Simulation summary

| compound | symmetry | case | functional | remark | result |
|---|---|---|---|---|---|
| chalcopyrite AgAlS2 | I-42d | Sm on Ag's site | HSE06 | 4f levels left out | (+2/+1) level relative to the valence band maximum 2.19 eV; (+2/+1) level's depth below the conduction band minimum 0.97 eV; (+1/0) level relative to the valence band maximum 2.77 eV; (+1/0) level's depth below the conduction band minimum 0.39 eV |
| alpha-aluminum(III) oxide | R3̄c | Mg_{Al}-La_{Al} pair | PBE0 | - | (0/-1) level relative to the valence band maximum 1.87 eV |
| zirconium(IV) oxide | P4₂/nmc | W_{Zr} | HSE06 | - | (+2/+1) level relative to the valence band maximum 3.30 eV; (+2/+1) level's depth below the conduction band minimum 2.42 eV; (+1/0) level relative to the valence band maximum 3.73 eV; (+1/0) level's depth below the conduction band minimum 1.99 eV; (0/-3) level relative to the valence band maximum 5.17 eV; (0/-3) level's depth below the conduction band minimum 0.55 eV |
| baddeleyite-type hafnium(IV) oxide | - | Zr_{Hf}-Ca_{Hf} pair | PBE0 | the host may rearrange around Ca_Hf–Zr_Hf(0) | (0/-2) level relative to the valence band maximum 1.59 eV |
| Bi₂In₄S₉ | P3̄c1 | Sᵢ | HSE06 | further charges may be stable | (+4/+2) level relative to the valence band maximum 0.24 eV; (+4/+2) level's depth below the conduction band minimum 1.71 eV; (+2/0) level relative to the valence band maximum 0.75 eV; (+2/0) level's depth below the conduction band minimum 1.20 eV; (0/-2) level relative to the valence band maximum 1.78 eV; (0/-2) level's depth below the conduction band minimum 0.17 eV |
| AlCuHg₂Te₄ | Pmn2₁ | La_{Hg} | r²SCAN+rVV10 with HSE06 band edges | - | (+1/-1) level relative to the valence band maximum 0.79 eV; (+1/-1) level's depth below the conduction band minimum 0.22 eV |
| wurtzite beryllium selenide | P6₃mc | Beᵢ | DD-RSH-CAM | further charges may be stable | (+2/+1) level relative to the valence band maximum 1.98 eV; (+2/+1) level's depth below the conduction band minimum 2.59 eV; (+1/0) level relative to the valence band maximum 2.70 eV; (+1/0) level's depth below the conduction band minimum 1.87 eV; (0/-2) level relative to the valence band maximum 3.82 eV; (0/-2) level's depth below the conduction band minimum 0.76 eV |
| barium tetragermanate-type BaO₉Si₄ | P321 | P_{Si}, 6g (0.15, 0.66, 0.41) | HSE06 | - | (+1/-1) level relative to the valence band maximum 5.00 eV; (+1/-1) level's depth below the conduction band minimum 1.45 eV |
| ordered In₀.₅Al₀.₅P | P4̄m2 | V_{P} | DD-RSH-CAM | - | (-1/-2) level relative to the valence band maximum 2.24 eV; (-1/-2) level's depth below the conduction band minimum 0.14 eV; (-2/-3) level relative to the valence band maximum 2.35 eV; (-2/-3) level's depth below the conduction band minimum 0.03 eV |
| ordered CdTe₀.₇₅S₀.₂₅ | Pmn2₁ | V_{Te}, Wyck. 2a, frac. coords. 0 0.16 0.62 | DD-RSH-CAM | further charges may be stable | (+2/0) level relative to the valence band maximum 1.23 eV; (+2/0) level's depth below the conduction band minimum 0.82 eV |
| N₃Sc₂Y | P3̄m1 | Zr_{Y} | HSE06 | - | (+1/0) level relative to the valence band maximum 0.91 eV; (+1/0) level's depth below the conduction band minimum 0.00 eV |
| cubic barium metastannate | - | V_{O} | HSE06 | further charges may be stable | (+2/+1) level relative to the valence band maximum 2.41 eV; (+2/+1) level's depth below the conduction band minimum 0.10 eV; (+1/0) level relative to the valence band maximum 2.51 eV; (+1/0) level's depth below the conduction band minimum 0.01 eV |
| chalcopyrite GaSb₀.₅As₀.₅ | - | Mg_{Ga} | r²SCAN+rVV10 with HSE06 band edges | - | (0/-1) level relative to the valence band maximum 0.01 eV; (0/-1) level's depth below the conduction band minimum 1.05 eV |
| ordered Cd₀.₇₅Zn₀.₂₅Te | I4̄2m | Te_{Cd}, Wyckoff position 4d (0, 0.5, 0.25) | HSE06 | further charges may be stable | (+2/+1) level relative to the valence band maximum 0.18 eV; (+2/+1) level's depth below the conduction band minimum 1.53 eV; (+1/0) level relative to the valence band maximum 0.46 eV; (+1/0) level's depth below the conduction band minimum 1.25 eV; (0/-2) level relative to the valence band maximum 1.55 eV; (0/-2) level's depth below the conduction band minimum 0.16 eV |
| GeSc₂Te₄ | C2/m | Mg_{Sc} | HSE06 | - | (0/-1) level relative to the valence band maximum 0.00 eV; (0/-1) level's depth below the conduction band minimum 0.80 eV |
| ordered Mg₀.₅Cd₀.₅Te | Pmc2₁ | Li_{Cd} | r²SCAN+rVV10 with HSE06 band edges | further charges may be stable | (0/-1) level relative to the valence band maximum 0.34 eV; (0/-1) level's depth below the conduction band minimum 2.07 eV |